Q: What does r2SCAN+rVV10 give for monoclinic SrCaAl2O5 (Cm) (remark: doubtful: it includes the strain energy of another functional's geometry)?
A: The mixing enthalpy with respect to Ima2 Ca2Al2O5 and Ima2 Sr2Al2O5 is 14.78 meV per atom.

Task: estimate the GGA-PBEsol result for triclinic Sr3CaAl4O10 (P1) (remark: doubtful: the cell and its end members may not have kept one structure).
Answer: mixing enthalpy with respect to Ima2 Ca2Al2O5 and Ima2 Sr2Al2O5 3.143 meV per atom